Relaxed structures from a DFT study of Na on Ga's site at the perfect basal screw dislocation in GaN (P63mc)

They can include metastable forms and reference structures, such as a clean host or a free molecule. Learned potentials proposed many of the starting structures, and made any amorphous part.

The defect in the perfect supercell (Ga287N288Na, net moment 2 μB), relaxed in r2SCAN:
576
Lattice="16.5425 -15.5511 0 16.5425 15.5511 0 0 0 12.7345" pbc="T T T"
N 18.391 -13.407 0.001
Ga 14.707 -12.963 0
N 14.704 -11.008 0
N 20.244 -10.977 0
Ga 12.867 -10.372 0
Ga 18.382 -10.394 0
N 12.865 -8.418 0
N 18.382 -8.424 0
N 23.896 -8.416 0
Ga 9.191 -7.783 0
Ga 14.703 -7.778 0
Ga 20.217 -7.783 0
N 9.191 -5.829 0
N 14.704 -5.824 0
N 20.219 -5.827 0
N 25.733 -5.827 0
Ga 7.354 -5.193 0
Ga 12.866 -5.189 0
Ga 18.381 -5.19 0
Ga 23.895 -5.187 0
N 7.352 -3.238 0
N 12.866 -3.236 0
N 18.38 -3.236 0
N 23.893 -3.234 0
N 29.403 -3.238 0
Ga 3.699 -2.653 0
Ga 9.193 -2.599 0
Ga 14.705 -2.599 0
Ga 20.218 -2.598 0
Ga 25.731 -2.597 0
N 3.975 -0.742 0
N 9.197 -0.645 0
N 14.705 -0.645 0
N 20.217 -0.644 0
N 25.728 -0.644 0
N 31.241 -0.647 0
Na 1.848 -0.068 0
Ga 7.363 -0.004 0
Ga 12.869 -0.007 0
Ga 18.38 -0.007 0
Ga 23.891 -0.006 0
Ga 29.402 -0.005 -0.001
N 7.355 1.948 0
N 12.867 1.946 0
N 18.38 1.946 0
N 23.893 1.948 0
N 29.408 1.948 0
Ga 3.674 2.612 0
Ga 9.194 2.588 0
Ga 14.705 2.584 0
Ga 20.218 2.584 0
Ga 25.731 2.586 0
N 9.193 4.54 0
N 14.704 4.537 0
N 20.218 4.537 0
N 25.732 4.539 0
Ga 7.355 5.183 0
Ga 12.866 5.175 0
Ga 18.38 5.174 0
Ga 23.895 5.175 0
N 12.863 7.126 0
N 18.38 7.128 0
N 23.896 7.128 0
Ga 9.191 7.771 0
Ga 14.701 7.76 0
Ga 20.217 7.766 0
N 14.698 9.709 0
N 20.217 9.724 0
Ga 12.863 10.359 0
Ga 18.377 10.363 0
N 18.377 12.34 0
Ga 14.7 12.947 0
N 15.619 -13.6 1.595
Ga 17.466 -12.952 1.585
N 11.946 -11.01 1.591
N 17.453 -10.985 1.609
Ga 15.62 -10.365 1.594
Ga 21.145 -10.359 1.595
N 10.109 -8.42 1.592
N 15.62 -8.412 1.592
N 21.142 -8.408 1.596
Ga 11.947 -7.782 1.592
Ga 17.463 -7.784 1.589
Ga 22.978 -7.775 1.592
N 6.438 -5.834 1.592
N 11.947 -5.828 1.592
N 17.462 -5.828 1.591
N 22.977 -5.823 1.592
Ga 10.111 -5.191 1.592
Ga 15.624 -5.19 1.592
Ga 21.137 -5.189 1.591
Ga 26.651 -5.189 1.592
N 4.604 -3.258 1.605
N 10.11 -3.237 1.592
N 15.623 -3.236 1.592
N 21.137 -3.235 1.591
N 26.648 -3.236 1.592
Ga 6.439 -2.603 1.595
Ga 11.949 -2.599 1.592
Ga 17.462 -2.598 1.591
Ga 22.974 -2.597 1.592
Ga 28.486 -2.598 1.592
N 6.466 -0.648 1.605
N 11.95 -0.645 1.592
N 17.461 -0.645 1.591
N 22.973 -0.644 1.591
N 28.482 -0.645 1.591
Ga 4.636 0.018 1.636
Ga 10.115 -0.005 1.592
Ga 15.624 -0.007 1.591
Ga 21.136 -0.006 1.591
Ga 26.646 -0.005 1.591
Ga 32.135 0 1.607
N 10.111 1.947 1.592
N 15.623 1.946 1.591
N 21.136 1.947 1.591
N 26.649 1.948 1.591
N 4.604 1.957 1.596
Ga 6.441 2.595 1.593
Ga 11.949 2.585 1.592
Ga 17.461 2.584 1.591
Ga 22.974 2.585 1.592
Ga 28.488 2.588 1.591
N 6.441 4.545 1.594
N 11.948 4.537 1.592
N 17.461 4.537 1.591
N 22.975 4.538 1.592
Ga 10.111 5.179 1.592
Ga 15.623 5.174 1.592
Ga 21.137 5.175 1.591
Ga 26.651 5.178 1.591
N 10.109 7.131 1.592
N 15.623 7.127 1.593
N 21.138 7.129 1.591
Ga 11.947 7.768 1.592
Ga 17.461 7.766 1.591
Ga 22.978 7.763 1.592
N 11.946 9.721 1.592
N 17.461 9.722 1.591
Ga 15.613 10.345 1.592
Ga 21.142 10.343 1.599
N 15.604 12.29 1.592
Ga 17.441 12.926 1.621
N 0.79 -0.737 1.819
N 18.383 -13.597 3.19
Ga 14.702 -12.962 3.184
N 14.7 -11.009 3.186
N 20.221 -11.003 3.184
Ga 12.864 -10.372 3.184
Ga 18.38 -10.362 3.187
N 12.865 -8.419 3.184
N 18.383 -8.409 3.187
N 23.897 -8.417 3.185
Ga 9.191 -7.783 3.184
Ga 14.704 -7.779 3.184
Ga 20.22 -7.774 3.185
N 9.192 -5.829 3.184
N 14.704 -5.825 3.184
N 20.219 -5.822 3.184
N 25.732 -5.827 3.184
Ga 7.355 -5.193 3.185
Ga 12.867 -5.19 3.184
Ga 18.38 -5.189 3.183
Ga 23.895 -5.187 3.184
N 7.357 -3.239 3.186
N 12.867 -3.236 3.183
N 18.38 -3.235 3.183
N 23.893 -3.234 3.184
N 29.402 -3.24 3.185
Ga 3.676 -2.604 3.186
Ga 9.195 -2.6 3.185
Ga 14.705 -2.599 3.183
Ga 20.218 -2.598 3.183
Ga 25.73 -2.597 3.184
N 3.679 -0.646 3.188
N 9.202 -0.646 3.187
N 14.706 -0.645 3.183
N 20.217 -0.644 3.183
N 25.728 -0.644 3.183
N 31.211 -0.647 3.203
Ga 1.84 0.007 3.211
Ga 7.372 0 3.198
Ga 12.869 -0.007 3.184
Ga 18.38 -0.007 3.183
Ga 23.891 -0.006 3.183
Ga 29.386 -0.002 3.189
N 12.867 1.946 3.184
N 18.38 1.946 3.183
N 23.893 1.947 3.183
N 7.358 1.95 3.186
N 29.403 1.95 3.185
Ga 3.675 2.597 3.184
Ga 9.196 2.589 3.185
Ga 14.705 2.584 3.183
Ga 20.218 2.585 3.183
Ga 25.731 2.586 3.183
N 9.194 4.541 3.185
N 14.704 4.537 3.184
N 20.218 4.538 3.183
N 25.732 4.539 3.183
Ga 7.356 5.182 3.186
Ga 12.866 5.176 3.184
Ga 18.38 5.174 3.183
Ga 23.894 5.176 3.184
N 12.865 7.128 3.184
N 18.379 7.128 3.183
N 23.895 7.129 3.184
Ga 9.191 7.771 3.184
Ga 14.703 7.764 3.185
Ga 20.219 7.759 3.186
N 14.701 9.715 3.187
N 20.221 9.71 3.188
Ga 18.383 10.345 3.19
Ga 12.864 10.359 3.184
N 18.39 12.29 3.197
Ga 14.697 12.952 3.184
N 15.623 -13.604 4.775
Ga 17.46 -12.958 4.776
N 11.944 -11.01 4.776
N 17.461 -11.006 4.778
Ga 15.622 -10.371 4.776
Ga 21.139 -10.368 4.776
N 10.109 -8.42 4.776
N 15.623 -8.417 4.776
N 21.139 -8.415 4.776
Ga 11.947 -7.782 4.776
Ga 17.461 -7.777 4.776
Ga 22.977 -7.778 4.776
N 6.434 -5.83 4.776
N 11.948 -5.828 4.776
N 17.461 -5.824 4.776
N 22.976 -5.825 4.775
Ga 10.111 -5.191 4.776
Ga 15.623 -5.188 4.776
Ga 21.137 -5.187 4.776
Ga 26.65 -5.189 4.776
N 4.599 -3.239 4.777
N 10.112 -3.237 4.776
N 15.623 -3.235 4.775
N 21.136 -3.234 4.776
N 26.648 -3.237 4.776
Ga 6.436 -2.599 4.776
Ga 11.95 -2.599 4.776
Ga 17.462 -2.598 4.775
Ga 22.974 -2.597 4.775
Ga 28.485 -2.598 4.776
N 0.915 -0.648 4.803
N 6.439 -0.645 4.777
N 11.952 -0.645 4.776
N 17.462 -0.645 4.775
N 22.972 -0.644 4.775
N 28.476 -0.645 4.781
Ga 4.602 -0.002 4.781
Ga 10.117 -0.005 4.779
Ga 15.625 -0.007 4.775
Ga 21.135 -0.006 4.775
Ga 26.642 -0.005 4.777
Ga 32.159 -0.007 4.776
N 10.113 1.947 4.776
N 15.624 1.946 4.775
N 21.136 1.947 4.775
N 26.648 1.948 4.776
N 4.598 1.95 4.775
Ga 6.435 2.591 4.776
Ga 11.95 2.586 4.776
Ga 17.462 2.583 4.775
Ga 22.974 2.585 4.775
Ga 28.486 2.588 4.776
N 6.435 4.543 4.776
N 11.949 4.538 4.776
N 17.461 4.536 4.775
N 22.975 4.538 4.775
Ga 10.111 5.179 4.776
Ga 15.623 5.174 4.776
Ga 21.138 5.173 4.776
Ga 26.65 5.178 4.776
N 10.11 7.132 4.776
N 15.622 7.126 4.776
N 21.139 7.126 4.777
Ga 11.947 7.769 4.776
Ga 17.46 7.763 4.777
Ga 22.976 7.767 4.776
N 11.945 9.722 4.776
N 17.459 9.714 4.778
Ga 15.622 10.359 4.775
Ga 21.139 10.358 4.777
N 15.623 12.313 4.774
Ga 17.462 12.949 4.777
N 18.384 -13.597 6.367
Ga 14.703 -12.965 6.367
N 14.703 -11.011 6.367
N 20.22 -11.007 6.367
Ga 12.866 -10.373 6.367
Ga 18.381 -10.369 6.367
N 12.866 -8.419 6.367
N 18.381 -8.415 6.367
N 23.896 -8.418 6.367
Ga 9.19 -7.782 6.367
Ga 14.704 -7.78 6.367
Ga 20.219 -7.778 6.367
N 9.191 -5.829 6.367
N 14.704 -5.827 6.367
N 20.218 -5.825 6.367
N 25.732 -5.827 6.367
Ga 7.354 -5.191 6.367
Ga 12.867 -5.19 6.367
Ga 18.38 -5.187 6.367
Ga 23.894 -5.188 6.367
N 7.355 -3.237 6.367
N 12.868 -3.237 6.367
N 18.38 -3.234 6.367
N 23.892 -3.235 6.367
N 29.407 -3.237 6.367
Ga 3.676 -2.6 6.367
Ga 9.193 -2.599 6.367
Ga 14.706 -2.598 6.367
Ga 20.218 -2.597 6.367
Ga 25.729 -2.597 6.367
N 3.681 -0.645 6.367
N 9.194 -0.645 6.367
N 14.707 -0.645 6.367
N 20.217 -0.643 6.367
N 25.723 -0.645 6.367
N 31.239 -0.646 6.367
Ga 1.847 0.005 6.367
Ga 7.358 -0.004 6.367
Ga 12.871 -0.006 6.367
Ga 18.38 -0.007 6.367
Ga 23.888 -0.005 6.367
Ga 29.401 -0.006 6.367
N 7.355 1.949 6.367
N 12.868 1.946 6.367
N 18.38 1.946 6.367
N 23.892 1.947 6.367
N 29.406 1.948 6.367
Ga 3.678 2.593 6.367
Ga 9.193 2.588 6.367
Ga 14.706 2.584 6.367
Ga 20.218 2.583 6.367
Ga 25.729 2.587 6.367
N 9.192 4.54 6.367
N 14.704 4.536 6.367
N 20.218 4.536 6.367
N 25.731 4.54 6.367
Ga 7.354 5.181 6.367
Ga 12.868 5.177 6.367
Ga 18.381 5.173 6.367
Ga 23.894 5.177 6.367
N 12.866 7.13 6.367
N 18.381 7.126 6.367
N 23.895 7.13 6.367
Ga 9.191 7.771 6.367
Ga 14.704 7.768 6.367
Ga 20.219 7.765 6.367
N 14.703 9.721 6.367
N 20.219 9.719 6.367
Ga 12.865 10.361 6.367
Ga 18.38 10.356 6.367
N 18.383 12.308 6.367
Ga 14.703 12.952 6.367
N 0.915 -0.648 7.931
N 15.623 -13.604 7.959
Ga 17.46 -12.959 7.959
N 11.944 -11.01 7.958
N 17.461 -11.007 7.956
Ga 15.622 -10.371 7.959
Ga 21.139 -10.368 7.959
N 10.109 -8.42 7.959
N 15.623 -8.417 7.959
N 21.139 -8.415 7.958
Ga 11.947 -7.782 7.959
Ga 17.461 -7.777 7.958
Ga 22.977 -7.778 7.959
N 6.434 -5.83 7.958
N 11.948 -5.828 7.959
N 17.461 -5.824 7.958
N 22.976 -5.825 7.959
Ga 10.111 -5.191 7.958
Ga 15.623 -5.188 7.959
Ga 21.137 -5.187 7.959
Ga 26.65 -5.189 7.958
N 4.599 -3.239 7.957
N 10.112 -3.237 7.958
N 15.623 -3.235 7.959
N 21.136 -3.234 7.959
N 26.648 -3.237 7.958
Ga 6.436 -2.599 7.958
Ga 11.95 -2.599 7.958
Ga 17.462 -2.598 7.959
Ga 22.974 -2.597 7.959
Ga 28.485 -2.598 7.958
N 6.439 -0.645 7.957
N 11.952 -0.645 7.958
N 17.462 -0.645 7.959
N 22.972 -0.644 7.96
N 28.475 -0.645 7.953
Ga 4.601 -0.002 7.953
Ga 10.117 -0.005 7.956
Ga 15.625 -0.007 7.959
Ga 21.135 -0.006 7.96
Ga 26.642 -0.005 7.957
Ga 32.159 -0.008 7.958
N 10.112 1.947 7.958
N 15.624 1.946 7.959
N 21.136 1.947 7.959
N 26.648 1.948 7.958
N 4.598 1.95 7.959
Ga 6.435 2.591 7.958
Ga 11.95 2.586 7.958
Ga 17.462 2.583 7.959
Ga 22.974 2.585 7.959
Ga 28.486 2.588 7.958
N 6.435 4.543 7.959
N 11.949 4.538 7.958
N 17.461 4.536 7.959
N 22.975 4.538 7.959
Ga 10.111 5.179 7.958
Ga 15.623 5.174 7.958
Ga 21.138 5.173 7.958
Ga 26.65 5.178 7.958
N 10.11 7.131 7.958
N 15.622 7.126 7.958
N 21.139 7.126 7.957
Ga 11.947 7.769 7.958
Ga 17.46 7.763 7.957
Ga 22.976 7.767 7.958
N 11.945 9.722 7.958
N 17.459 9.714 7.956
Ga 15.622 10.359 7.959
Ga 21.139 10.358 7.957
N 15.623 12.313 7.96
Ga 17.462 12.95 7.957
N 18.383 -13.598 9.544
N 14.7 -11.009 9.548
Ga 12.864 -10.372 9.55
Ga 18.38 -10.362 9.547
N 18.383 -8.41 9.547
N 23.897 -8.417 9.55
Ga 20.22 -7.774 9.549
N 20.219 -5.822 9.55
Ga 7.355 -5.193 9.549
N 7.357 -3.239 9.548
N 29.402 -3.24 9.549
Ga 3.675 -2.604 9.548
Ga 9.195 -2.6 9.549
N 3.679 -0.646 9.546
N 9.201 -0.646 9.548
N 31.21 -0.647 9.531
Ga 1.839 0.006 9.525
Ga 7.371 0 9.536
Ga 29.386 -0.002 9.545
N 7.358 1.95 9.548
N 29.403 1.95 9.549
Ga 9.195 2.589 9.55
N 9.194 4.541 9.55
Ga 7.356 5.182 9.549
N 23.895 7.129 9.55
Ga 14.703 7.764 9.549
Ga 20.219 7.759 9.549
N 14.701 9.715 9.547
N 20.221 9.71 9.546
Ga 18.383 10.345 9.545
Ga 12.864 10.359 9.55
N 18.39 12.289 9.537
Ga 14.702 -12.963 9.55
N 20.221 -11.003 9.551
N 12.865 -8.419 9.55
Ga 9.191 -7.783 9.55
Ga 14.704 -7.779 9.55
N 9.192 -5.829 9.55
N 14.704 -5.825 9.55
N 25.732 -5.827 9.55
Ga 12.867 -5.19 9.551
Ga 18.38 -5.189 9.552
Ga 23.895 -5.187 9.55
N 12.867 -3.236 9.551
N 18.38 -3.235 9.551
N 23.893 -3.234 9.55
Ga 14.705 -2.599 9.551
Ga 20.218 -2.598 9.551
Ga 25.73 -2.597 9.55
N 14.706 -0.645 9.551
N 20.217 -0.644 9.551
N 25.728 -0.644 9.551
Ga 12.869 -0.007 9.551
Ga 18.38 -0.007 9.551
Ga 23.891 -0.006 9.551
N 12.867 1.946 9.55
N 18.38 1.946 9.551
N 23.893 1.948 9.551
Ga 3.674 2.597 9.55
Ga 14.705 2.584 9.551
Ga 20.218 2.584 9.551
Ga 25.731 2.586 9.551
N 14.704 4.537 9.551
N 20.218 4.538 9.551
N 25.732 4.539 9.551
Ga 12.866 5.176 9.551
Ga 18.38 5.174 9.551
Ga 23.894 5.176 9.55
N 12.865 7.128 9.551
N 18.379 7.127 9.551
Ga 9.191 7.771 9.55
Ga 14.697 12.952 9.55
N 0.791 -0.736 10.917
N 15.619 -13.601 11.139
Ga 17.466 -12.953 11.15
N 11.946 -11.01 11.143
N 17.453 -10.985 11.126
Ga 15.62 -10.365 11.14
Ga 21.145 -10.359 11.14
N 10.109 -8.42 11.142
N 15.62 -8.412 11.142
N 21.142 -8.408 11.139
Ga 11.947 -7.782 11.142
Ga 17.463 -7.784 11.145
Ga 22.978 -7.775 11.142
N 6.438 -5.834 11.142
N 11.947 -5.828 11.143
N 17.462 -5.828 11.143
N 22.977 -5.823 11.143
Ga 10.111 -5.191 11.142
Ga 15.624 -5.19 11.142
Ga 21.137 -5.189 11.143
Ga 26.651 -5.189 11.142
N 4.604 -3.258 11.129
N 10.11 -3.237 11.143
N 15.623 -3.236 11.143
N 21.137 -3.235 11.143
N 26.648 -3.236 11.142
Ga 6.439 -2.603 11.139
Ga 11.949 -2.599 11.143
Ga 17.462 -2.598 11.143
Ga 22.974 -2.597 11.143
Ga 28.486 -2.598 11.142
N 6.465 -0.648 11.13
N 11.95 -0.645 11.142
N 17.461 -0.645 11.143
N 22.973 -0.644 11.143
N 28.482 -0.645 11.143
Ga 4.636 0.018 11.098
Ga 10.115 -0.005 11.142
Ga 15.624 -0.007 11.143
Ga 21.136 -0.006 11.143
Ga 26.646 -0.005 11.143
Ga 32.137 -0.001 11.126
N 10.111 1.947 11.142
N 15.623 1.946 11.143
N 21.136 1.947 11.143
N 26.649 1.948 11.143
N 4.604 1.957 11.138
Ga 6.441 2.595 11.141
Ga 11.949 2.585 11.142
Ga 17.461 2.584 11.143
Ga 22.974 2.585 11.143
Ga 28.488 2.588 11.143
N 6.441 4.545 11.14
N 11.948 4.537 11.142
N 17.461 4.537 11.143
N 22.975 4.538 11.142
Ga 10.111 5.179 11.143
Ga 15.623 5.174 11.142
Ga 21.137 5.175 11.143
Ga 26.651 5.178 11.143
N 10.109 7.131 11.142
N 15.623 7.127 11.142
N 21.138 7.129 11.144
Ga 11.947 7.768 11.142
Ga 17.461 7.766 11.143
Ga 22.978 7.763 11.142
N 11.946 9.721 11.142
N 17.461 9.722 11.143
Ga 15.613 10.346 11.142
Ga 21.142 10.343 11.135
N 15.604 12.289 11.142
Ga 17.44 12.928 11.112
